First-principles data

crystal & space group & lab value & functional & result \\
\hline
pyrite-type SiO$_{2}$ & No. 205 & SiO2 (phase not stated): density = 2.65 g/cm³ (crystalline), cohesive energy = 433 kcal/mol, or 6.26 eV per atom & r²SCAN & density 4.55 g/cm³; energy above competing phases 543 meV/atom; cohesive energy 5.93 eV/atom \\
Fe$_{3}$VO$_{6}$ & No. 7 & - & r²SCAN+U & lead of the best altermagnetic order over the best other 26.1 meV per magnetic atom; mean altermagnetic splitting 0.034 eV; largest altermagnetic splitting 0.12 eV \\
cubic perovskite PbGeO$_{3}$ & - & - & LDA & energy of formation -1.65 eV per atom \\
CsCuTe & No. 194 & - & r²SCAN & volume 33.7 Å³ per atom \\
Fe$_{9}$MoO$_{16}$ & No. 156 & - & r²SCAN+U & net moment 0.54 μB per atom \\
Ni$_{2}$B$_{6}$O$_{11}$ & No. 152 & - & r²SCAN+U & bulk modulus 221 GPa \\
Co$_{3}$PdH & No. 221 & - & PBE & net moment 1.01 μB per atom \\
YMnB$_{4}$ & No. 65 & - & r²SCAN & largest atomic moment 2.28 μB; magnetisation 0.00 T; size of the spin polarisation at Fermi level 0.0 %; lead of parallel spins over the best other order -23 meV per magnetic atom \\
ordered Zr$_{0.5}$Ti$_{0.5}$O$_{2}$ & No. 13 & - & r²SCAN & volume 10.6 Å³ per atom \\
ordered AlAs$_{0.5}$P$_{0.5}$ & No. 122 & - & HSE06 with spin-orbit coupling & excess of the least direct gap over the band gap by HSE06 with spin-orbit coupling 0.00 eV; narrowing of HSE06's band gap by spin-orbit coupling 0.06 eV \\
SrLa2Fe2O7 & I4mm & - & r²SCAN+U & largest atomic moment 3.87 μB; magnetisation 0.00 T; lead of parallel spins over the best other order -276 meV per magnetic atom \\
Cu5ScS4 & P2/m & - & r²SCAN & electronic permittivity by r2SCAN 10.72 \\